With r²SCAN+SOC, we obtain for La2AgC [R-3m] a computed band gap of 0.00 eV.